Computed values

compound & symmetry & theory & result \\
\hline
ZrNb$_{2}$C$_{2}$ & Immm & phonons alone in r2SCAN, at 300 K & mean free path of electrons at 300 K in r2SCAN, with any correction for spin-orbit coupling 10.3 nm; phonon-limited resistivity at 300 K in r2SCAN, with any correction for spin-orbit coupling 17.57 μΩ cm \\
Mn3Fe2Si3 & Pn-3m & DFT-r2SCAN & density 7.05 g/cm³; energy above competing phases 163 meV/atom; cohesive energy 4.33 eV/atom; states at Fermi level 0.86 per eV per atom \\